C12H10Cl3N2Sb (P-1) was studied in r2SCAN+rVV10, where its electron mass (at 10° from a) equals 1.9 m_e and its electron mass (at 11° from the normal to the ac plane) equals 4.1 m_e.
Within r2SCAN, trigonal ordered Rb0.5Na0.5ZnP (P-3m1) is found to have an electron mass (in the ab plane) of 0.35 m_e and an electron mass (along c) of 0.63 m_e.